Computed values

At the PBE+U level, Rb2MnV2O7 (P-42_1m) shows a ΔEf of -2.4 eV per atom.
At the HSE06@PBE level, Ca2SbPO6 (Fm-3m) (at 4 gigapascals) shows a calculated energy gap of 2.9 eV.
According to DFT-PBE, Y4Bi3Sb (Pm-3m) (+1.5% shear, axes [110] and [001]) has a ⟨dNN⟩ of 3.147 angstrom, a distance from bismuth to the closest atom in its first coordination shell of 3.147 angstrom and a maximum distance from Bi to its first-shell neighbors of 3.148 angstrom.
According to SevenNet-0 (machine-learned potential), LaYAl2O6 (R32) has a V/N of 11 Å³/atom.
At the PBE+D3(BJ) level, Y2Bi2AsCl (P3m1) (on the lattice of Y2Bi2PCl) shows a DOS within ~0.4 eV of EF of 0.663 states/eV per atom.
According to RPBE, ordered Ba0.5Sr0.5Hf0.5Zr0.5O3 (P2/m) (at 6 gigapascals) has a calculated Eg^dir of 3.606 eV.
At the DFT-PBEsol level, Ba2SmPaO6 (Fm-3m) shows a DOS within ~0.2 eV of EF of 0.928 states/eV per atom, a near-EF spin polarization of 100 % and a largest local spin magnetic moment μ_spin of 4.895 Bohr magnetons.
At the GFN1-xTB (tight binding) level, Ag5FCl4 (I4/mmm) (+1% biaxial strain in the (100) plane) shows a calculated Eg^dir of 1.884 eV.
At the DFT-PBEsol level, TiV2NbO8 (Cmmm) (ε_biax = +2.4% in the (100) plane, all other strains zero) shows a DOS within ~0.4 eV of EF of 0.464 states/eV per atom, a near-EF spin polarization of 92.64 %, a largest local spin magnetic moment μ_spin of 1.082 Bohr magnetons, an E_strained − E_unstrained of 20.67 meV/atom and a mean in-plane stress σ∥ (positive = tensile) of 12.55 GPa.
At the DFT-PBE level, LiCuIn2S4 (I-4) shows a D_calc of 3.949 g cm⁻³, a ⟨dNN⟩ of 2.391 angstrom, a lattice parameter a of 5.641 angstrom, a c-axis lattice parameter of 11.32 angstrom and an average distance from the S site to its 4 nearest neighbors of 2.447 angstrom.
At the DFT-PBEsol level, TiV3Co4Si4 (Pm) (-0.8% uniaxial strain parallel to [100]) shows a lattice parameter a of 5.882 angstrom, a b of 3.570 angstrom, a c-axis lattice parameter of 6.781 angstrom, a D_calc of 6.400 g cm⁻³, a ⟨dNN⟩ of 2.322 angstrom and a distance from silicon to the closest atom in its first coordination shell of 2.221 angstrom.
According to DFT-PBE, SrTiO3 (R3m) has a ΔEf of -3.2 eV per atom. As measured, SrTiO3 (Pm-3m) has a formation enthalpy of -1672.4 kJ/mol (298 K).